DFT results

Within DFT-r2SCAN, Ta5Co (C2/m) (no spin) is found to have an average volume per atom of 17 Å^3/atom.
Pt9Ga3B4 (P-62c) was studied in DFT-r2SCAN, where its E$_{form}$ equals -0.4 eV per atom.